{"formula": "orthorhombic BaTiO3(010) contacted by WTe2(001)", "xc": "r2SCAN+rVV10 with HSE06 band edges", "remark": "this method failed a lab check: a barrier's change between two metals on one substrate", "Schottky barrier to the conduction band [eV]": 1.14, "Schottky barrier to the valence band [eV]": 2.38}
{"formula": "TiAl(101)/Mo5Si3(101)", "xc": "r2SCAN+rVV10", "work per unit area to separate the interface into two free surfaces [J m-2]": 4.19, "shortest interatomic distance across the interface [Å]": 2.57, "contact potential difference Φ(film) − Φ(substrate) [eV]": -0.08}
{"formula": "film of CuAlSe2(101) on ZnGeAs2(101), fit 2", "xc": "r2SCAN+rVV10 with HSE06 band edges", "remark": "this method missed its lab check", "ΔE_v (film relative to the substrate) [eV]": -1.23, "ΔE_c (film relative to the substrate) [eV]": 0.06}
{"formula": "perovskite CaSnO3(100)/RbSmO2(10-14)", "xc": "r2SCAN+rVV10", "work per unit area to separate the interface into two free surfaces [J m-2]": 1.16, "shortest interatomic distance across the interface [Å]": 2.02, "interface dipole (ID) [eV]": 2.64}
{"formula": "In(101) on rhombohedral trifluoride-type AlF3(11−20)", "xc": "r2SCAN+rVV10", "vertical distance across the interface [Å]": 2.96}
{"formula": "amorphous SiO2/predominantly crystalline HfO2 with an oxide layer of 75% gadolinium and 25% vanadium", "xc": "r2SCAN with HSE06's opening", "remark": "a learned potential made the glass; 4f levels left out", "theoretical bandgap (slab calculation) [eV]": 3.407}
{"formula": "Fm-3m TbAs(100) on P63/mmc Mo2GaC(10-12)", "xc": "r2SCAN+rVV10", "work per unit area to separate the interface into two free surfaces [J m-2]": 1.79, "shortest interatomic distance across the interface [Å]": 2.70, "contact potential difference Φ(film) − Φ(substrate) [eV]": -0.03}
{"formula": "CuTa/a-ZrO2 stack", "xc": "r2SCAN", "remark": "a learned potential made the glass; this method failed a lab check: effective work function on HfO₂", "effective work function [eV]": 3.972}
{"formula": "Li as an interstitial at the interface of Si0.5Ge0.5 on Si(110)", "case": "1.19×10¹⁴ per cm²", "xc": "r2SCAN", "remark": "the alloy is an ordered stand-in", "interfacial segregation energy (Si bulk reference) [eV]": -0.08, "energy to transfer the dopant from the Si0.5Ge0.5 interior to the interface [eV]": 0.01, "transfer energy from bulk Si to bulk Si0.5Ge0.5 [eV]": -0.09}
{"formula": "Ir3Ag/a-SiO2 stack", "xc": "r2SCAN with HSE06 band edges", "remark": "a learned potential made the glass; doubtful", "Schottky barrier to the valence band [eV]": 5.052}
{"formula": "CoAl(100)/MgO(100)", "xc": "r2SCAN+rVV10", "remark": "this method failed a lab check: work of separation", "work per unit area to separate the interface into two free surfaces [J m-2]": 1.55}
{"formula": "IrTe2 on AlGaAs2(001)", "xc": "r2SCAN with HSE06 band edges", "remark": "this method failed its lab check", "Schottky barrier to the conduction band [eV]": 1.05, "Schottky barrier to the valence band [eV]": 0.69}